{"formula": "a-SiO2 with an OH site density of 4.1 sites/nm²", "case": "reaction O-H* + Ru(dmpd)2 → O-Ru(dmpd)* + Hdmpd (Ru(dmpd)2 = bis(2,4-dimethylpentadienyl)ruthenium) at a full inhibitor layer of acetic acid (bound by AcOH + OH* → C2H3O2* + H2O; 3.4 per nm²), 1.45 nm² cell, gas at 10 Pa", "xc": "transition-state theory on r2SCAN+rVV10", "remark": "not checked against measurements; from a constrained structure, not a true saddle; one patch of a glass that a learned potential made; the slab has a lower form; with estimated vibrations", "Arrhenius activation energy at 250 °C, relative to the adsorbed state [eV]": 1.53, "base-10 logarithm of the Arrhenius A factor for reaction from the adsorbed precursor state in s⁻¹ at 250 °C": 13.5, "common logarithm of the forward reaction rate coefficient (per second, from the adsorbed state) at 250 °C": -1.2, "log10 of the rate constant of the reverse reaction in s⁻¹ at 250 °C": 9.6, "log10 of the reactive uptake coefficient at 250 °C": -13.7}